negatively charged NV center in cubic SiC with a back tin atom by VASP (PBE) -> fine-structure parameter D 1524 MHz, rhombic fine-structure parameter E 43.5 MHz
LiBi2Te4 [R-3m], (0001) face by r2SCAN -> workfunction 5.6 eV